First-principles data

* Sc3Pt2Ag3 [P-62m]: hybrid DFT (HSE06) bulk modulus B 100 GPa
* Ba2La2CoTe2O12 [R-3]: MACE-MPA-0 (machine-learned potential) bulk modulus B 85 GPa
* Cu2GeS3 [Cmc21]: DFT-PBEsol bulk modulus B 86 GPa
* Au5In [P2/m]: DFT-PBEsol bulk modulus B 152 GPa
* Mg4Hf4Sb3As [Amm2]: PET-OMat-S (machine-learned potential) bulk modulus B 67 GPa
* TaCu2 [P6/mmm]: DFT-PBEsol bulk modulus B 197 GPa
* In2Ga3As4Sb [I-4m2]: DFT-PBEsol bulk modulus B 59 GPa
* Mn2Fe5Co [P3m1]: MEAM (force field) bulk modulus B 170 GPa